Simulation summary

| compound | space group | system | method | density of states within about 0.4 eV of the Fermi level [states/eV per atom] |
|---|---|---|---|---|
| Sr-La-Al compound SrLa₃Al₈ | No. 8 | neutral Laᵢ defect, supercell of 36 atoms | AM05 | 0.555 |
| Al₂Ga₆N₅P₃ | No. 8 | - | r2SCAN | 0.027 |